Computed values

Al5 As1 P2 Sb2 (Imm2), neutral arsenic antisite on the antimony site, supercell size: 70 atoms, reference: pure elements
functional: MS-PBEl
remark: doubtful: it includes the strain energy of another functional's geometry
formation enthalpy: -0.94 eV

PbCd3Se2Te2 (Pm), neutral Te vacancy (next to 4 Cd), 32-atom cell, from the pure elements
functional: PBEsol
formation enthalpy: 2.48 eV